2H-aluminum nitride, Ti incorporated on the Al sublattice adjacent to Zr incorporated on the Al sublattice, charge -1, spin 1/2, about Cs symmetry, nucleus: Ti with 4 N at 2.01 to 2.09 Å, part of the defect, 2.66 Å from the atom with the most spin | DD-PBE0 on HSE06 geometries (remark: the ground state is unsure) | local spin population from Voronoi analysis 0.111 electrons
heavily doped AlAs (F-43m) with 3.12% substitution of As by S ([S] = 6.8×10²⁰ cm⁻³), regularly spaced neutral dopants, constrained to the pristine r2SCAN cell, no SO coupling | TASK on r2SCAN geometries (remark: the same calculation in HSE06 missed its lab check) | Fermi level relative to the valence band maximum 2.771 eV | electron effective mass from the plasma frequency 0.390 m_e | unscreened Drude plasma energy 1.55 eV
In<sub>2</sub>O<sub>3</sub> in the amorphous state, reaction In-O + H2 → In-H + H-O of one molecule with one In-O bond, for cleavage of one 2.05 Å bond chosen for its low final-state energy, with attack on In bound to 5 O and the leaving O bridging 3 In at 100° and 141° to the cleaved bond | r2SCAN on r2SCAN+rVV10 geometries (remark: the same calculation in r2SCAN+rVV10 missed its lab check on reaction energies; a learned potential made the glass; other bonds change too; the search is unsure in glasses with a metal; reducing the cations instead may be far more favourable; the attacked bond doesn't fully break) | Δ<sub>r</sub>E relative to the infinitely separated molecule and glass, negative if exoergic -0.32 eV
β-Si<sub>3</sub>N<sub>4</sub>(0001) slab carrying 6.0 NH<sub>2</sub> and 6.0 NH per square nanometer, one impact of a neutral 25 eV Ar atom, incident along the normal, aimed at a point 0.1 Å from the highest Si atom, on a line that passes 0.52 Å from H 0.9 Å above the top and 0.98 Å from N at the top, slab at 0 K, at the moment of the greatest force on the projectile | PBEsol on r2SCAN geometries (remark: not checked against measurements; one trajectory, not a mean) | potential energy relative to the slab at rest and the projectile at infinity 14.01 eV
the reaction CuI* → Cu* + I* on Al-terminated θ-CuAl2(001) precovered with 6.8 CH3 per nm², 1.46 nm² cell | harmonic transition-state theory on rev-vdW-DF2 (remark: this method missed its lab check on clean surfaces' barriers; the surface itself rearranges; the layer rearranges into a higher form than its reference, and a lower one may exist; an adsorbed atom has sunk below the surface; no saddle, as the path falls straight to the products) | log10 of the reverse reaction rate per site in s⁻¹ at unit coverages and 300 °C 10.1
a-InGaZnO<sub>4</sub> model prepared by cooling at 3 K/ps, In atom (bonded to 5 O; 2.67 Å from the defect) at interstitial H (charge +1; as a hydroxyl; nearest metals Ga at 2.2 Å, Zn at 2.4 Å, Zn at 2.4 Å, Zn at 2.5 Å and In at 2.7 Å) | LAK on r2SCAN geometries (remark: such values missed their lab check, which had only other elements; a learned potential made the glass) | ¹¹⁵In quadrupolar coupling constant C_Q -212 MHz
interstitial H near the interface of ZrO<sub>2</sub>/SiO<sub>2</sub> on Si(001), interface 2 (first one between SiO<sub>2</sub> and ZrO<sub>2</sub>), 0.4 Å into a-ZrO<sub>2</sub>, bonded to 1 O (charge +1) or 2 Zr (charge -1) | r2SCAN (remark: one site in one model; shallow levels aren't counted; includes a wider rearrangement of the stack; its depth differs with its charge) | equilibrium trap charge state with E<sub>F</sub> at E<sub>v</sub> of Si 1 e | stable charge state with the Fermi level at the conduction band minimum of Si -1 e
diamond cubic silicon, substitutional Ge adjacent to a Si interstitial, M<sub>tot</sub> = 1 μ_B at q = +1, M<sub>tot</sub> = 0 μ_B at q = 0, metastable state at q = 0 | HISS (remark: one charge is never the lowest (negative U); it has rearranged away from the named sites) | ΔQ (+1/0) 3.99 amu^½ Å | maximum ionic displacement between the +1 and 0 charge states 0.69 angstrom
Ti<sub>3</sub>AlC(001)/monoclinic HfO<sub>2</sub>(001)/Ti<sub>3</sub>AlC(001), Ti vacancy (in the electrode's outer plane; nearest its centre are C at 2.1 Å, Al at 2.4 Å and Al at 2.6 Å) in a stack | PBEsol on r2SCAN geometries (remark: atoms' shifts narrowly missed their lab check; one small model of the interface; atoms move off their sites; the stack's own moments are left out) | initial-state shift in the 2p binding energy of one titanium atom caused by the defect centered 3.0 Å away -0.15 eV | initial-state shift in the 2p binding energy of one aluminum atom caused by the defect centered 3.1 Å away 0.01 eV | initial-state shift in the 4f binding energy of one hafnium atom caused by the defect centered 3.4 Å away 0.03 eV | initial-state shift in the 1s binding energy of one oxygen atom caused by the defect centered 3.6 Å away 0.17 eV | initial-state shift in the 4f binding energy of one hafnium atom caused by the defect centered 3.6 Å away -0.04 eV | initial-state shift in the 2p binding energy of one titanium atom caused by the defect centered 3.6 Å away -0.10 eV
NH* → H* + N* on NH-precovered Ru(10-15) (8.9 NH/nm²), surface cell area 1.35 nm² | harmonic transition-state theory on RPBE//rev-vdW-DF2 (remark: the layer rearranges into a higher form than its reference, and a lower one may exist) | log10 of the forward rate constant in s⁻¹ at 200 °C 5.1 | log10 of the forward rate constant in s⁻¹ at 300 °C 6.5 | log10 of the forward rate constant in s⁻¹ at 400 °C 7.6 | log10 of the reverse reaction rate per site in s⁻¹ at unit coverages and 300 °C 5.7
gaseous ZrO2, name: zirconium dioxide | ωB97M-V//ωB97X-D3(BJ) | adiabatic electron affinity 1.54 eV
non-crystalline In-Zn oxide of metal composition In:Zn = 5:1, O atom (neighbours In at 2.12 Å (which has 5 O), In at 2.23 Å (6 O), In at 2.40 Å (6 O), In at 2.43 Å (6 O); 1.73 Å from the defect) at an O vacancy with one H 4.1 Å away (charge +1; as H on metal; the missing O was bonded to 4 In; the metals nearest to the vacant site are In at 2.2 Å, In at 2.3 Å, In at 2.5 Å, In at 2.7 Å and Zn at 2.9 Å) | HSE06 on r2SCAN geometries (remark: such values missed their lab check; a learned potential made the glass; the sign means little, as η is near 1) | C_Q(¹⁷O) 1.48 MHz | electric field gradient asymmetry parameter 0.96
am-Al<sub>2</sub>O<sub>3</sub> with a surface OH concentration of 7.2 per nm², F atom (in a molecule with no bond to the surface; bonded to C; one of 8 alike) of intact adsorbed octafluorocyclobutane, adsorption density 0.90 nm⁻² | r2SCAN ΔSCF on r2SCAN+rVV10 geometries (remark: not checked against measurements; one small patch, and a learned potential made the glass; the surface is metastable, as it has a lower form; a bond of the surface opens) | F 1s binding energy shift relative to F bonded to C in gas-phase C<sub>4</sub>F<sub>8</sub> -1.33 eV | F 1s CLS in the initial-state approximation, relative to F bonded to C in isolated C<sub>4</sub>F<sub>8</sub> molecules -0.17 eV | final-state effect on the F 1s core-electron binding energy shift from F bonded to C in gaseous C<sub>4</sub>F<sub>8</sub> -1.16 eV
the aqueous cleavage of the Si-Si bond of SiF3-SiH3 (a cluster model of silicon) by water (helped by NH3), 3 further explicit waters, etchant at 1 mol/L, associative path | ωB97M-V/SMD//B3LYP-D4 (remark: this method missed its lab check) | G(reactant complex) − G(separated reactants) at 25 °C 24.9 kJ mol⁻¹ | relative Gibbs free energy of TS1 (Si-O bond forming and 2 H transfers, 25 °C, separated reactants set to zero) 29.6 kJ mol⁻¹ | ΔG of the first intermediate (adduct) vs. separated reactants at 25 °C -31.3 kJ mol⁻¹ | free energy of the second transition state (Si–Si bond breaking) with respect to the isolated reactants at 25 °C 43.3 kJ mol⁻¹ | Gibbs energy of the 2nd intermediate with respect to the infinitely separated reactants at 25 °C (bond ruptured, new group attached to the centre) 31.3 kJ mol⁻¹ | Gibbs free energy change at 25 °C from the separated reactants to the third transition state (2 H transfers) 33.6 kJ mol⁻¹
TaF<sub>5</sub>* → TaF<sub>4</sub>* + F* on H-precovered, Si-terminated TaSi<sub>2</sub>(10-12) (13.8 H/nm²), surface cell area 1.53 nm² | harmonic transition-state theory on optB88-vdW//rev-vdW-DF2 (remark: the same calculation in rev-vdW-DF2 missed its lab check on clean surfaces' barriers; the layer rearranges into a higher form than its reference, and a lower one may exist; may be too fast, as any rise to the separated fragments isn't counted) | log10 of the forward rate constant in s⁻¹ at 200 °C 2.7 | log10 of the forward rate constant in s⁻¹ at 300 °C 4.3 | log10 of the forward rate constant in s⁻¹ at 400 °C 5.5 | log10(reaction probability per collision from the gas) at 300 °C, site blocking by the layer ignored -6.0
non-crystalline Ga-Zn oxide of metal composition Ga:Zn = 1:5, Zn atom (bonded to 4 O; 3.49 Å from the defect) at an O vacancy with one H 2.6 Å away (charge -1; as H on metal; the missing O was bonded to 1 Ga and 2 Zn; the metals nearest to the vacant site are Zn at 1.4 Å, Zn at 1.5 Å, Zn at 1.8 Å, Ga at 2.5 Å and Zn at 2.9 Å) | r2SCAN (remark: such values missed their lab check; a learned potential made the glass; it may ionize in a larger cell; metals trap two of the electrons, and in HSE06 such forms are almost never as stable as charge +1) | ⁶⁷Zn C_Q -16.9 MHz | electric field gradient asymmetry parameter 0.80
initially clean W(110) with 4.7 O atoms added per nm², recoil ejection of WO2 from the surface, WO<sub>2</sub> incl. shared ligands, outward surface-normal recoil of 14.04 eV (one trajectory), 10 W-W and 4 O-W surface bonds, W 1.15 Å below the top atom, 0.85 nm² cell, 0 K, fragment: kicked atoms plus attached ligands, detached ones removed | r2SCAN molecular dynamics | restoring force on the departing fragment at 197.74 fs 0.56 eV/Å | restoring force on the departing fragment at 239.72 fs -1.52 eV/Å | restoring force on the departing fragment at 308.58 fs 0.12 eV/Å
diamond-cubic germanium, substitutional N adjacent to O in an interstitial position, at the measured lattice, charge 0, spin 1/2, about C1 symmetry, nucleus: N with 3 Ge at 1.92 to 1.97 Å, part of the defect, 3.03 Å from the atom with the most spin | PBEsol on HSE06 geometries | isotropic hyperfine parameter A<sub>iso</sub> of ¹⁴N 40.4 MHz | ¹⁴N anisotropic hyperfine constant b (A∥ = a + 2b) 2.97 MHz | ¹⁴N quadrupole coupling constant e²qQ/h -3.16 MHz | local spin population from Voronoi analysis 0.085 electrons
hydroxylated α-quartz SiO<sub>2</sub>(0001) (9.7 geminal silanols/nm²), ordered monolayer of the aminosilane C15H36N2Si (O-H* + R-SiMe2(NMe2) → O-SiMe2R* + HNMe2, R = 11-aminoundecyl), packing density 3.25 molecules/nm², 2 per supercell | optB88-vdW on rev-vdW-DF2 geometries (remark: not checked against measurements) | energy of reaction per attached molecule starting from the unfunctionalised substrate and the gas (negative if downhill) -1.46 eV
V_O complex with 2 N replacing 2 neighboring O, near the a-Al<sub>2</sub>O<sub>3</sub>/a-InGaZnO<sub>4</sub> interface, z = 2.4 Å into amorphous InGaZnO<sub>4</sub>, with z = 0 at interface 1 | r2SCAN (remark: one site in one model; the glass itself may hold the carrier; involves a charge at which two N have bonded as N2 or its anion; the defect moves or rebonds away from this site; includes a wider rearrangement of the stack; an unsure charge correction; the same calculation in HSE06 missed its lab check) | +6/+5 trap level above the valence band edge of amorphous InGaZnO<sub>4</sub> 0.47 eV
clean Cu(110), ordered monolayer of the phosphonic acid C10H6F17O3P (R-PO(OH)2 → RPO3H* + ½ H2, R = 1H,1H,2H,2H-perfluorodecyl), packing density 2.79 molecules/nm², 1 per supercell | optB88-vdW on rev-vdW-DF2 geometries (remark: not checked against measurements; noisy by about 0.05 eV) | bare-surface work function Φ<sub>0</sub> 4.76 eV
aminated monoclinic-phase HfO<sub>2</sub>(001) surface with 3.8 nm⁻² bridging NH<sub>2</sub> plus 3.8 nm⁻² bridging OH, band of the symmetric N-H stretch of weakly hydrogen-bonded NH2 bonded to two Hf (one mode per cell) at the reacting site after the step N-H* + MoO2Cl2 → N-MoO2Cl* + HCl, cell area 1.1 nm² | r2SCAN+rVV10 (remark: such values missed their lab check in r2SCAN+rVV10; the product may have lower forms) | wave number (harmonic) 3449 cm^-1 | harmonic wavenumber after deuteration (H → D) 2495 cm^-1
2H-molybdenum ditelluride, Co incorporated on the Mo sublattice | r2SCAN+rVV10 with HSE06 band edges (remark: this method missed its lab check on levels) | zero-phonon line for hole capture in charge state -1 0.81 eV
MgZn<sub>7</sub>Se<sub>8</sub> (space group F-43m), Au incorporated on the Zn sublattice, ordered alloy, Wyckoff position 4b, coordinated by 4 Se at an average distance of 2.47 Å | r2SCAN | Bader charge of the Au atom in charge state -1 0.00 e